Computed values

Compound & Symmetry & Theory & Result \\
\hline
Zr$_2$Co$_3$Pt$_3$ intermetallic & Pmmm & DFT-r2SCAN & electronic density of states N(E$_F$) with SO coupling 0.30 per eV per atom; cohesion energy calculated with SO coupling 5.69 eV per atom \\
ScPdPtAl & F-43m & DFT-r2SCAN & electronic density of states N(E$_F$) with SO coupling 0.45 per eV per atom \\
La2CuSbS6 & P21/c & DFT-r2SCAN & electronic density of states N(E$_F$) with SO coupling 0.05 per eV per atom \\
La$_2$AgTe$_4$ (lanthanum silver telluride) & P2$_1$/m & r2SCAN+rVV10 & electronic density of states N(E$_F$) with SO coupling 0.11 per eV per atom \\